Calculated properties

| Crystal | Symmetry | System | measured | Theory | Remark | Result |
|---|---|---|---|---|---|---|
| RuBa$_{2}$NaO$_{6}$ | Fm$\bar{3}$m | - | - | r²SCAN+rVV10 | - | net magnetization 0.10 Bohr magnetons per atom |
| Hf2ZrSe4Te2 | Cm | sheet, 2 layers | - | HSE06+D3 | - | theoretical VBM–CBM gap 0.48 eV |
| Ti5Mn4Fe | P4/mmm | (101) surface, 8.6 Å film | - | r2SCAN meta-GGA | doubtful | electronic density of states near the Fermi level (within about 0.2 eV) 0.734 states/eV per atom; spin polarization near the Fermi level -48.45 %; max. atomic spin moment m$_{s}$ 4.087 μB |
| (110)-oriented Al$_{2}$CuNiRu surface | I4mm | 4.2 Å thick | - | HSE06 hybrid DFT | - | WF 4.85 eV |
| Sc2Hf2Co3 | R-3m | (10-11) surface, 11.2 Å film | - | WC | - | WF 2.77 eV |
| Ga$_{2}$SeS | Pm | atomically thin sheet, 2-layer slab | - | HSE06+D3(BJ) | doubtful | average electron effective mass 0.41 m_e |
| Pd$_{8}$Fe | I4/mmm | neutral V$_{\mathrm{Pd}}$ defect (next to 1 Fe and 11 Pd), periodic cell with 27 atoms | - | HSEsol | doubtful | total spin moment per cell 18.89 μB |
| Ga$_{8}$Te$_{3}$Se$_{3}$S$_{2}$ | Cm | Cd$_{\mathrm{Ga}}$ defect (site 4 of 8), substituted fraction x = 1/16 | - | PET-OMAD-S+D3(BJ) (machine-learned potential) | - | substitution energy 0.44 eV |
| AlGaHgS$_{3}$Se | P1 | Sb$_{\mathrm{Hg}}$ defect, substituted fraction x = 1/5 | - | DSH | doubtful | theoretical largest spacing between adjacent energy levels near the Fermi level 1.401 eV |
| ZrV$_{2}$MgO$_{6}$ | R3 | neutral F$_{\mathrm{i}}$ defect, periodic cell with 40 atoms | - | HSEsol | - | total spin moment per cell 15 μB; max. atomic spin moment m$_{s}$ 1.638 μB |
| (11$\bar{2}$0)-oriented NbZr$_{2}$HfN$_{4}$ surface | R3m | 4.8 Å thick | - | r2SCAN meta-GGA | - | electronic density of states near the Fermi level (within about 0.2 eV) 0.484 states/eV per atom |
| Ca$_{3}$SiO$_{4}$Br$_{2}$ | P$\bar{1}$ | - | - | DFT (PBEsol) | - | E$_{form}$ -2.88 eV atom⁻¹ |
| NbPt | Pmma | (100) surface, 11.5 Å film | - | r2SCAN meta-GGA | - | mean nearest-neighbour (NN) spacing 2.745 Å; film thickness measured between the outermost atomic centers 9.241 Å; minimum nearest-neighbour distance 2.724 Å |
| Fe$_{2}$LaSi | R$\bar{3}$m | - | - | r2SCAN meta-GGA | - | cell volume per atom 18.8 Å3/atom |
| RbKBrI | P4/mmm | (110) surface, 3.5 Å film | - | r2SCAN meta-GGA | - | E$_{vac}$ − E$_{VBM}$ 5.89 eV |
| Al$_{9}$Ru$_{2}$Y$_{3}$ | Immm | neutral V$_{\mathrm{Ru}}$ defect, periodic cell with 28 atoms | - | r²SCAN+rVV10 | - | electronic density of states near the Fermi level (within about 0.4 eV) 0.396 states/eV per atom |
| Ag$_{2}$Au | I4/mmm | Pt$_{\mathrm{Ag}}$ defect, substituted fraction x = 1/18 | - | DFT-LDA | doubtful | electronic density of states near the Fermi level (within about 0.4 eV) 0.245 states/eV per atom |
| ZnFeZr$_{2}$ | Cmmm | - | - | DFT (PBEsol) | - | net magnetization 0.10 Bohr magnetons per atom |
| SnGe$_{2}$C$_{3}$Si$_{2}$ | P1 | - | - | r2SCAN meta-GGA | doubtful: the gap is so narrow that the bands may be inverted | harmonic average of the effective mass of holes over crystal directions 0.216 m_e |
| CrN | I4/mmm | H substituting for N, 1 in 16 | - | PET-OMat-S (machine-learned potential) | - | substitution energy 0.60 eV |
| (11$\bar{2}$0)-oriented CrMoWC$_{3}$ surface | P3m1 | 4.3 Å thick | - | DFT (PBEsol) | - | theoretical VBM–CBM gap 0.00 eV |
| Fe$_{6}$BSi$_{2}$ | P31m | neutral V$_{\mathrm{Fe}}$ defect (14-fold site), vs. pure elements, 27 atoms/cell | - | mBEEF | doubtful: it includes the strain energy of another functional's geometry | energy of formation 2.12 eV |
| tetragonal IrV | - | Pb$_{\mathrm{Ir}}$ defect, substituted fraction x = 1/16 | - | r²SCAN+SOC | - | electronic density of states near the Fermi level (within about 0.4 eV) 0.892 states/eV per atom |
| Ta$_{3}$Mg$_{5}$N$_{8}$ | R$\bar{3}$m | neutral O$_{\mathrm{i}}$ defect, vs. pure elements, 32 atoms/cell | - | DFT (PBEsol) | - | energy of formation 1.05 eV |
| InZnAgSe$_{3}$ | Cm | - | - | r2SCAN meta-GGA | - | E$_{form}$ -0.62 eV atom⁻¹ |
| AlAu | I4/mcm | - | AlAu (monoclinic B31, P21/m): band gap 0 eV (metallic, no gap) | r2SCAN meta-GGA | - | theoretical VBM–CBM gap 0.00 eV |
| GaRuSr$_{4}$O$_{8}$ | Cmmm | neutral V$_{\mathrm{Sr}}$ defect (site 2 of 2), vs. pure elements, 28 atoms/cell | - | r2SCAN meta-GGA | not the ground state | energy of formation 8.14 eV |
| SnAg$_{2}$BeTeS$_{3}$ | P1 | - | - | HSE06 hybrid DFT | - | cell volume per atom 23.3 Å3/atom |
| (110)-oriented Fe$_{5}$Ta$_{4}$Sc surface | P4/mmm | 6.4 Å thick | - | HISS | doubtful: it includes the strain energy of another functional's geometry | γ$_{surf}$ 2.27 J/m2 |
| AlGaZnSe$_{3}$Te | P1 | Sb$_{\mathrm{Te}}$ defect, substituted fraction x = 1/5 | - | r²SCAN+D3(BJ)-ATM | doubtful: it includes the strain energy of another functional's geometry | substitution energy 1.51 eV |
| BeNaAgSnSe4 | I-4 | - | - | r2SCAN meta-GGA | - | E$_{form}$ -0.63 eV atom⁻¹ |
| Ge$_{3}$Se$_{2}$S | Amm2 | - | - | r²SCAN+rVV10 | - | a-axis lattice constant 3.722 Å; lattice constant b 9.017 Å; length of lattice vector c 8.232 Å; mass density 4.903 g/cm3; mean nearest-neighbour (NN) spacing 2.496 Å; average nearest-neighbor distance around S (CN = 3) 2.506 Å |